| crystal | space group | method | ΔE_f [eV per atom] |
|---|---|---|---|
| ordered Mg0.5Zn0.5KH2F | No. 139 | PET-MAD-S 1.6 (machine-learned potential) | -1.25 |
| platinum nickel oxide PtNiO4 | No. 10 | r2SCAN+D3(BJ) | -0.70 |